Q: What does LAK + Landauer transport give for the Σ59 (553)[1-10] symmetric tilt grain boundary in rock-salt ZrN (remark: the same calculation in r2SCAN missed its lab check on pure metals' clean boundaries)?
A: The specific resistance is 1.94 fΩ m², the mean electron reflection probability is 69.1 % and the Landauer conductance per area is 0.3569 ×10¹⁵ S/m².

Task: estimate the PBEsol + Landauer transport result for the Σ21 (541)[-111] symmetric tilt grain boundary in CsCl-type IrAl (remark: the same calculation in r2SCAN missed its lab check on pure metals' clean boundaries; may not be converged).
Answer: specific resistance 8.16 fΩ m², mean electron reflection probability 72.7 % and Landauer conductance per area 0.08904 ×10¹⁵ S/m²